Computed values

Ag<sub>9</sub>In<sub>2</sub>Bi [P4/mmm, No. 123] / r²SCAN / calculated SOC-corrected band gap 0.00 eV
C<sub>4</sub>H<sub>14</sub>I<sub>6</sub>N<sub>2</sub>Pb [P2<sub>1</sub>/c, No. 14] / r2SCAN+rVV10 / m<sub>dh</sub>* 0.78 m_e / hole effective density of states (Nv) at 300 K 1.7e+19 per cm³ / energy spacing of the two uppermost valence bands 0.26 eV
Cu<sub>2</sub>AsS<sub>3</sub> [Cmc2<sub>1</sub>, No. 36] / r²SCAN / shear modulus 17.2 GPa / modulus of elasticity in tension 47.3 GPa / Poisson ratio 0.37 / density ρ 4.19 g/cm^3 / bulk modulus (K) 60.5 GPa / elastic anisotropy (universal index) 2.4
Rh<sub>4</sub>SnAs<sub>3</sub> [Pm, No. 6] / r²SCAN / elastic constant C<sub>46</sub> 1.7 GPa
CuVS<sub>3</sub> [Pnma, No. 62] / r²SCAN / electron band mass 1.80 m_e
SrNb<sub>5</sub>Se<sub>8</sub> [C2/m, No. 12] / r²SCAN / occupation n_4d per Nb atom 4.2 / centre of gravity of the occupied Nb 4d states with respect to the Fermi energy -2.84 eV / occupation n_4p per Se atom 4.5 / centre of gravity of the occupied Se 4p states with respect to the Fermi energy -4.11 eV
Sc<sub>2</sub>CrIrO<sub>8</sub> [Cmmm, No. 65] / r²SCAN / calculated SOC-corrected band gap 0.00 eV
La<sub>4</sub>MgRu<sub>2</sub> [P1, No. 1] / r²SCAN / occupation n_5d per La atom 2.2 / centre of gravity of the occupied La 5d states with respect to the Fermi energy -1.66 eV / occupation n_4f per La atom 0.2 / centre of gravity of the occupied La 4f states with respect to the Fermi energy -1.64 eV / occupation n_4d per Ru atom 7.4 / centre of gravity of the occupied Ru 4d states with respect to the Fermi energy -2.09 eV